[TASK on r2SCAN geometries] In2O3 (Ia-3) doped on In sites at an atomic ratio Hf/(Hf + In) = 6.25% (1.9×10²¹ cm⁻³), periodically repeated neutral dopants, site with 6 O neighbors and point symmetry 2, r2SCAN lattice constants of the pristine host, no SOC (remark: not checked against measurements; another form is close in energy, and other methods may prefer it): Fermi level above the conduction band edge (undoped host with as many electrons in rigid bands) = 1.593 eV, density of states at the Fermi level (undoped host with as many electrons in rigid bands) = 2.4e+21 per eV per cm³
[LAK on r2SCAN geometries] zinc-blende SiC (3C, F-43m) containing 7.6×10²⁰ N atoms/cm³ in place of 1.56% of the C atoms, neutral dopants on a regular lattice, r2SCAN cell of the dopant-free crystal, SOC off (remark: not checked against measurements): Fermi level above the conduction band edge (undoped host with as many electrons in rigid bands) = 0.410 eV, density of states at the Fermi level (undoped host with as many electrons in rigid bands) = 3e+21 per eV per cm³
[LAK on r2SCAN geometries] 4H-SiC (P63mc) at a substitutional Sb doping level of 7.6×10²⁰/cm³ (1.56% of Si lattice sites), neutral impurity under periodic boundary conditions, hexagonal-layer site surrounded by 4 C, site-symmetry group 3m, cell held at the undoped r2SCAN lattice, without spin-orbit coupling (remark: not checked against measurements; another form is close in energy, and other methods may prefer it): Fermi level above the conduction band edge (undoped host with as many electrons in rigid bands) = 0.284 eV, density of states at the Fermi level (undoped host with as many electrons in rigid bands) = 5.8e+21 per eV per cm³
[LAK on r2SCAN geometries] Zn-site-doped ZnO (P63mc, [Hf]/([Hf]+[Zn]) = 6.25%, N_Hf = 2.6×10²¹ cm⁻³), neutral dopants on a regular lattice, r2SCAN cell of the dopant-free crystal, SOC off (remark: not checked against measurements): Fermi level above the conduction band edge (undoped host with as many electrons in rigid bands) = 2.376 eV, density of states at the Fermi level (undoped host with as many electrons in rigid bands) = 5e+21 per eV per cm³
[LAK on r2SCAN geometries] InGaZnO4 (space group R3m) with 4% Zr substitution on the Ga sublattice (4.9×10²⁰ cm⁻³), crystal with separate Ga and Zn layers, neutral dopants in a periodic supercell, undoped r2SCAN lattice parameters, without SOC (remark: not checked against measurements): Fermi level above the conduction band edge (undoped host with as many electrons in rigid bands) = 0.762 eV, density of states at the Fermi level (undoped host with as many electrons in rigid bands) = 1.2e+21 per eV per cm³
[r2SCAN meta-GGA] In2O3 (cubic, Ia-3) with a substitutional Ta content of 9.5×10²⁰/cm³ (3.12% of In lattice sites), periodically repeated neutral dopants, site with 6 O neighbors and point symmetry 2, r2SCAN lattice constants of the pristine host, no SOC (remark: not checked against measurements; another form is close in energy, and other methods may prefer it): Fermi level above the conduction band edge (undoped host with as many electrons in jellium) = 1.702 eV
[TASK on r2SCAN geometries] β-Ga2O3 (C2/m) with Sn on 8.33% of the Ga sites (3.2×10²¹ cm⁻³), periodic array of neutral dopants, site beside 6 O, at the undoped r2SCAN lattice, site symmetry m, no spin-orbit coupling (remark: not checked against measurements): Fermi level above the conduction band edge (undoped host with as many electrons in rigid bands) = 1.813 eV, density of states at the Fermi level (undoped host with as many electrons in rigid bands) = 3.6e+21 per eV per cm³
[LAK on r2SCAN geometries] Bi-doped Ge (Fd-3m, 3.12 at.% substitutional Bi, 1.4×10²¹ cm⁻³), non-SOC calculation, ordered array of neutral impurities, host at its undoped r2SCAN lattice constants, conduction band edge defined at L (remark: not checked against measurements): Fermi level above the conduction band edge (undoped host with as many electrons in rigid bands) = 0.487 eV, density of states at the Fermi level (undoped host with as many electrons in rigid bands) = 7.5e+21 per eV per cm³
[r2SCAN meta-GGA] 3C-SiC:As (F-43m, [As] = 3.0×10²¹ cm⁻³, 6.25% of C sites), neutral dopants on a regular lattice, r2SCAN cell of the dopant-free crystal, SOC off (remark: not checked against measurements; the Fermi level is uncertain): Fermi level above the conduction band edge = 0.814 eV
[r2SCAN meta-GGA] Si (Fd-3m) with Bi on 0.781% of the Si sites (3.9×10²⁰ cm⁻³), periodic array of neutral dopants, at the undoped r2SCAN lattice, no spin-orbit coupling (remark: not checked against measurements): Fermi level above the conduction band edge = 0.156 eV
[r2SCAN meta-GGA] Si3Ge in the P-4m2 structure with 4.17% Te occupancy of the Si sublattice (1.5×10²¹ cm⁻³), ordered alloy, periodic array of neutral dopants, site beside 2 Si and 2 Ge, at the undoped r2SCAN lattice, site symmetry mm2, no spin-orbit coupling (remark: not checked against measurements; another form is close in energy, and other methods may prefer it): Fermi level above the conduction band edge (undoped host with as many electrons in rigid bands) = 0.718 eV, density of states at the Fermi level (undoped host with as many electrons in rigid bands) = 9.8e+21 per eV per cm³
[HSE06 on r2SCAN geometries] Ge-substituted InAs (F-43m, 3.12% Ge occupancy on the In site, 5.6×10²⁰ cm⁻³), neutral dopants in a periodic supercell, lattice constants fixed at the undoped r2SCAN+rVV10 values, without SOC (remark: not checked against measurements; the sampled k-points may miss some valleys): Fermi level above the conduction band edge (undoped host with as many electrons in jellium) = 1.378 eV
[r2SCAN meta-GGA] hexagonal SiC (4H, P6₃mc) with 1.3×10²¹ Sb atoms/cm³ occupying 2.78% of the C positions, neutral impurity under periodic boundary conditions, hexagonal-layer site surrounded by 4 Si, site-symmetry group 3m, cell held at the undoped r2SCAN lattice, without spin-orbit coupling (remark: not checked against measurements; another form is close in energy, and other methods may prefer it): Fermi level above the conduction band edge = 0.301 eV
[r2SCAN meta-GGA] SiGe (F-43m) with Sb on 1.56% of the Si sites (3.7×10²⁰ cm⁻³), ordered alloy, periodic array of neutral dopants, at the undoped r2SCAN lattice, no spin-orbit coupling (remark: not checked against measurements): Fermi level above the conduction band edge (undoped host with as many electrons in jellium) = 0.150 eV
[TASK on r2SCAN geometries] bulk GaAs (F-43m) in which S substitutes for 6.25% of the As (N_S = 1.4×10²¹ cm⁻³), neutral dopants on a regular lattice, r2SCAN cell of the dopant-free crystal, SOC off (remark: not checked against measurements): Fermi level above the conduction band edge (undoped host with as many electrons in rigid bands) = 0.816 eV, density of states at the Fermi level (undoped host with as many electrons in rigid bands) = 6.2e+21 per eV per cm³
[TASK on r2SCAN geometries] InGaZnO4 (space group R3m) doped with 3.1×10²¹ cm⁻³ W on 25% of the Ga sites, crystalline, separate Ga and Zn layers, periodic dopants (q = 0, site sym. m), undoped r2SCAN cell, w/o SOC (remark: not checked against measurements; another form is close in energy, and other methods may prefer it; dopant states pin the Fermi level, so the carrier count is an estimate): Fermi level above the conduction band edge (undoped host with as many electrons in rigid bands) = 0.714 eV, density of states at the Fermi level (undoped host with as many electrons in rigid bands) = 1.2e+21 per eV per cm³